First-principles data

| compound | symmetry | case | theory | remark | result |
|---|---|---|---|---|---|
| Co3 Fe2 Ni3 | P$\bar{4}$m2, no. 115 | -0.8% biaxial strain parallel to (001) | MEAM (force field) | - | energy relative to the unstrained cell 1.229 meV/atom; mean in-plane stress, positive in tension -2.215 GPa |
| Se1 Te1 W1 | P$\bar{3}$m1, no. 164 | +2% biaxial strain parallel to (0001) | SevenNet-0+D3(BJ) (machine-learned potential) | - | energy relative to the unstrained cell 8.821 meV/atom; mean in-plane stress, positive in tension 3.105 GPa |
| CoV2S2Se2 | Cm | +1% biaxial strain in the (001) plane | PET-OMat-S (machine-learned potential) | - | energy relative to the unstrained cell 1.567 meV/atom; mean in-plane stress, positive in tension 1.531 GPa |
| NbP | I41md | -1.5% uniaxial strain along [001] | PET-MAD-S 1.6 (machine-learned potential) | - | energy relative to the unstrained cell 2.007 meV/atom; uniaxial stress, positive in tension -2.699 GPa |
| Ge1 O6 Si2 | C222, no. 21 | -2.4% biaxial strain parallel to (001) | PBEsol | doubtful | energy relative to the unstrained cell 6.406 meV/atom |
| Co1 Fe1 Ni1 | P2/m, no. 10 | +1.6% [001] uniaxial strain, lateral dimensions fixed | MACE-MPA-0 (machine-learned potential) | - | energy relative to the unstrained cell 2.935 meV/atom; uniaxial stress, positive in tension 5.099 GPa |
| ordered Sn$_{0.5}$Ge$_{0.5}$Se | Pmn2$_{1}$, no. 31 | -2.25% biaxial strain parallel to (010) | LDA | - | energy relative to the unstrained cell 7.520 meV/atom; mean in-plane stress, positive in tension -2.149 GPa |
| Ge2SeTe | Cm | +0.75% uniaxial strain along [010] | SevenNet-0 (machine-learned potential) | - | energy relative to the unstrained cell 0.223 meV/atom; uniaxial stress, positive in tension 0.353 GPa |
| ordered InSe$_{0.125}$S$_{0.125}$Te$_{0.75}$ | Cmm2, no. 35 | +3% [010] uniaxial strain, lateral dimensions fixed | PET-OMat-S (machine-learned potential) | - | energy relative to the unstrained cell 2.567 meV/atom; uniaxial stress, positive in tension 0.799 GPa |
| ordered RuGe$_{0.25}$Si$_{0.75}$ | R3, no. 146 | -3% biaxial strain parallel to (0001) | PBEsol | - | energy relative to the unstrained cell 35.75 meV/atom; mean in-plane stress, positive in tension -14.53 GPa |
| Ge2 O6 Ti1 | C2, no. 5 | +2.25% biaxial strain parallel to (001) | WC | - | energy relative to the unstrained cell 2.131 meV/atom; mean in-plane stress, positive in tension 1.022 GPa |
| zirconium mononitride | P6$_{3}$/mmc, no. 194 | -0.5% uniaxial strain parallel to [0001] | SevenNet-0 (machine-learned potential) | - | energy relative to the unstrained cell 0.414 meV/atom; uniaxial stress, positive in tension -2.086 GPa |
| B1 Co1 Fe1 | Ima2, no. 46 | +1.6% biaxial strain parallel to (001) | MACE-MPA-0 (machine-learned potential) | - | energy relative to the unstrained cell 6.566 meV/atom; mean in-plane stress, positive in tension 7.309 GPa |
| In2CS | P3m1 | +2% biaxial strain in the (0001) plane, other dimensions held | PBE | - | energy relative to the unstrained cell 8.646 meV/atom; mean in-plane stress, positive in tension 3.213 GPa |
| Ge2Sb2Se2Te3 | Cm | -1.5% biaxial strain in the (100) plane | SevenNet-l3i5 (machine-learned potential) | - | energy relative to the unstrained cell 3.558 meV/atom; mean in-plane stress, positive in tension -1.303 GPa |
| C1 N1 Nb1 Zr1 | R3m, no. 160 | +1% uniaxial strain parallel to [11$\bar{2}$0] | PET-MAD-S 1.6 (machine-learned potential) | - | energy relative to the unstrained cell 1.170 meV/atom; uniaxial stress, positive in tension 3.305 GPa |
| Al1 In5 N6 | P$\bar{4}$m2, no. 115 | +2.25% (001) biaxial strain, out-of-plane dimension fixed | LDA | - | energy relative to the unstrained cell 13.66 meV/atom; mean in-plane stress, positive in tension 6.456 GPa |
| zinc-blende SiGe | F-43m | -0.5% biaxial strain in the (001) plane | Tersoff (force field) | - | energy relative to the unstrained cell 0.513 meV/atom; mean in-plane stress, positive in tension -0.776 GPa |
| InS | - | sheet, +2.4% biaxial strain in its plane | revTPSS | - | energy relative to the unstrained cell 6.169 meV/atom; mean in-plane stress, positive in tension 1.649 N/m |
| anatase titania | - | +1% biaxial strain parallel to (001) | PET-OMat-S (machine-learned potential) | - | energy relative to the unstrained cell 2.123 meV/atom; mean in-plane stress, positive in tension 2.877 GPa |
| ordered Sn$_{0.25}$Ge$_{0.5}$Si$_{0.25}$O$_{2}$ | Pmmm, no. 47 | -0.75% biaxial strain parallel to (001) | MACE-MPA-0 (machine-learned potential) | - | energy relative to the unstrained cell 2.253 meV/atom; mean in-plane stress, positive in tension -4.874 GPa |
| beta-tin(II) selenide | Cmcm, no. 63 | +0.8% biaxial strain parallel to (010) | rev-vdW-DF2 | - | energy relative to the unstrained cell 1.226 meV/atom; mean in-plane stress, positive in tension 0.940 GPa |
| Fe5 Mn1 Ni6 | P4/mmm, no. 123 | -3% (001) biaxial strain, out-of-plane dimension fixed | PBEsol | doubtful | energy relative to the unstrained cell 30.23 meV/atom |
| AgIn2Sn2 | I4/mmm | +2% uniaxial strain along [110], other dimensions held | PET-OMAD-S (machine-learned potential) | - | energy relative to the unstrained cell 1.718 meV/atom; uniaxial stress, positive in tension 1.129 GPa |